Computed values

## Na2PtO2 (space group Immm)
r2SCAN results
clamped-ion permittivity ε_∞ computed with the r2SCAN functional: 4.15

## monoclinic Pb2O3 (space group P2_1/c, No. 14)
HSE06 results
calculated min. direct gap: 1.87 eV

## glaserite-type Tl2MoO4 (space group P-3m1)
r2SCAN results
density ρ: 6.83 g/cm3
energy above the convex hull of competing phases: 9 meV atom⁻¹
E_coh: 4.69 eV per atom

## tetragonal Fe4Co5Ge2 (space group P-4m2, No. 115), elements: metals
r2SCAN results
lowest formation energy of an A_B + B_A antisite defect pair: 0.76 eV